Simulation summary

crystal & symmetry & system & functional & remark & result \\
\hline
beta-Si3N4 & P63/m & As on N's site, on the N site with 3 Si neighbours at a mean 1.73 Å, net spin 1 μB at charge +1 and 0 μB at charge 0, in a metastable form at charge 0 & DD-r2SCAN & one charge is never the lowest (negative U); such values missed their lab check & relaxation energy (charge +1, from the geometry of charge 0) 0.78 eV; Huang Rhys factor (charge +1, from the geometry of charge 0) 10; effective phonon energy (charge +1, along the +1/0 configuration coordinate) 67 meV; relaxation energy (charge 0, from the geometry of charge +1) 0.83 eV; Huang Rhys factor (charge 0, from the geometry of charge +1) 11; effective phonon energy (charge 0, along the +1/0 configuration coordinate) 69 meV \\
the gas-phase dissociation Zr(NMe2) → Zr + NMe2 & - & - & PBE0-D3(BJ)//ωB97X-D3(BJ) & not checked against measurements; a ground state's spin is unsure; an atom's spin-orbit lowering may be too small & bond dissociation energy at 0 K 3.51 eV \\
amorphous Al2O3 with 7.2 OH per nm² & - & reaction [C2H3O2]* + Ru(tmm)(CO)3 → [C2H3O2]Ru(tmm)(CO)2* + CO (Ru(tmm)(CO)3 = tricarbonyl(trimethylenemethane)ruthenium) at a full inhibitor layer of acetic acid (bound by AcOH + OH* → C2H3O2* + H2O; 5.4 per nm²), 1.11 nm² cell & r2SCAN+rVV10 & an unconfirmed saddle; one patch of a glass that a learned potential made; the reference layer relaxed to a lower form; the slab has a lower form & Bader charge of the reacting O atom at the transition state -1.25 e; Bader charge of the reacting Ru atom at the transition state 0.89 e; Bader charge of the reacting C atom at the transition state 1.16 e \\
Be interstitial in hydrogenated amorphous silicon carbonitride (a-SiCN:H, 39 at.% H) & - & total charge +1, E_F halfway between the band edges, sample mean over cells with the metal at each cell's lowest-energy site & DD-PBE0 on r2SCAN geometries & not checked against measurements; the glass is a bond-switching model; charge or spin leaves the guest in some cells & solution energy (against a free Be atom) -2.51 eV \\
amorphous HfO2 surface with an OH density of 6.7 nm⁻² & - & reaction OH* + EtOH → OEt* + H2O (EtOH = ethanol), lateral cell area 1.19 nm², under 10 Pa of gas & transition-state theory on ωB97M-V//r2SCAN+rVV10 & r2SCAN+rVV10 missed its lab check on sticking probabilities; one patch of a glass that a learned potential made & log10 of the net rate per site in s⁻¹, ignoring competing reactions (150 °C) 4.1; log10 of the net rate per site in s⁻¹, ignoring competing reactions (250 °C) 4.1; log10 of the net rate per site in s⁻¹, ignoring competing reactions (350 °C) 3.9; log10 of the net rate per site in s⁻¹, ignoring competing reactions (450 °C) 3.6 \\
diamond cubic Si & - & substitutional Te (Te_Si), charge state +1, total spin 1/2, approximate point group Td (-43m) & r2SCAN on HSE06 geometries & probably depends on the cell's size; sensitive to the k-mesh & net spin on all the Si atoms 0.99 electrons; net spin on all the Te atoms 0.01 electrons \\
Ru substituting for Al at the asymmetric 35.4° grain boundary (1 -4 1)/(-11 -4 5) (Σ27) in CsCl-type RuAl & - & lowest arrangement found, 1.77 antisite atoms per nm² & LAK + Landauer transport & the same calculation in r2SCAN missed its lab check on pure metals' clean boundaries; without spin, though a magnetic state lies lower & specific resistance 2.01 fΩ m²; mean electron reflection probability (incident from the (1 -4 1) grain) 72.2 %; mean electron reflection probability (incident from the (-11 -4 5) grain) 73.2 %; Landauer conductance per area 0.3619 ×10¹⁵ S/m² \\
Σ9 (114)[1-10] symmetric tilt grain boundary in bcc Fe & - & - & RPBE & not checked against measurements & work of separation 3.19 J/m² \\